Mo substituting for Ni at the Σ3 (112)[1-10] symmetric tilt grain boundary in NiAl with the CsCl structure, one solute atom per 0.80 nm²
functional: RPBE
remark: not checked against measurements
minimum segregation energy over all sites, relative to a substitutional site in bulk NiAl (negative if bound): -0.40 eV